Calculated properties

phenol adsorbed on bare Mo(110) (0.89 intact molecules per nm²) was studied in vdW-DF2, where its shortest bond from adsorbate C to surface Mo equals 2.36 Å.